Simulation summary

crystal	symmetry	system	functional	remark	defect formation energy [eV]
orthorhombic SnGe7Se7Te	Pmm2	neutral missing Se atom (site 1 of 5), 32-atom supercell, referenced to the pure elements	r2SCAN+SOC	doubtful: it includes the strain energy of another functional's geometry	2.90
tetragonal KNa2AsS4	I-42m	neutral missing As atom, 32-atom supercell, referenced to the pure elements	HSE06	doubtful: it includes the strain energy of another functional's geometry	5.64
trigonal B3N2As	P3m1	neutral missing N atom (site 3 of 4), 48-atom supercell, referenced to the pure elements	SOGGA	doubtful: it includes the strain energy of another functional's geometry	5.68
tetragonal Ti2Pt9In	P4/mmm	neutral In on the Pt site (site 2 of 4), 24-atom supercell, referenced to the pure elements	PBEsol	-	0.98